Computed values

Formula	Space group	Functional	Result	measured
BiInO3	Pnma	r2SCAN+rVV10	G 62 GPa; Young's modulus E 164 GPa	-
TlLuSe2	P63/mmc	hybrid DFT (HSE06)	calculated band gap Eg 1.34 eV	-
NaCdAuO2	I4mm	r2SCAN+rVV10	ρ_calc 8.62 g/cm³; E_coh 3.41 eV atom⁻¹	-
B1 AgF	-	hybrid DFT (HSE06)	calculated band gap Eg 1.49 eV	band gap = 2.8 eV